{"compound": "tetragonal Hf2Pd", "space_group": "I4/mmm, #139", "method": "MACE-MPA-0 (machine-learned potential)", "lowest optical-branch frequency at the BZ center (negative for an imaginary mode) [cm^-1]": 92.77}